Calculated properties

[r²SCAN] ZnCu8Pt14Na10Cs2 (space group C2/m, monoclinic): V/N = 19.1 Å³/atom
[r²SCAN] Ti35PdN36 (space group P4/mmm, tetragonal): V/N = 9.5 Å³/atom
[r²SCAN] PdIr3Sb4 (space group P63/mmc, hexagonal): V/N = 19.8 Å³/atom
[r²SCAN] La6Zr3N10 (space group C2/m): V/N = 16.8 Å³/atom
[r²SCAN] hafnium carbide (HfC) (space group P63/mmc, hexagonal): V/N = 12.9 Å³/atom
[HSE] PtZn2O4 (space group Imma, orthorhombic): V/N = 11.2 Å³/atom
[r²SCAN] Be3MgTe4 (space group Pmn21, orthorhombic): V/N = 25.2 Å³/atom
[r²SCAN] Ir2BiO6 (space group P-31m, trigonal): V/N = 12.8 Å³/atom
[r²SCAN] diiron carbide (Fe2C) (space group Pnnm, orthorhombic): V/N = 9.5 Å³/atom
[HSE] Ag2RaSiS4 (space group Ama2, orthorhombic): V/N = 24.1 Å³/atom
[r2SCANh] ordered Mg2.875Cd0.125N2 (space group P1, triclinic): V/N = 12.3 Å³/atom
[r²SCAN] ordered Cs0.5Na0.5Ge0.5Si2.5As3 (space group P21/m, monoclinic): V/N = 27.9 Å³/atom
[r²SCAN] ScThSi3Cl (space group Cmcm, orthorhombic): V/N = 20.2 Å³/atom
[r²SCAN] IrNa2N (space group P3112, trigonal): V/N = 17.5 Å³/atom
[r²SCAN] Cr2MnC2 (space group Pnma): V/N = 8.9 Å³/atom
[r²SCAN] Sc2CuSr2BaNaO5Te2 (space group Cmme, orthorhombic): V/N = 18.5 Å³/atom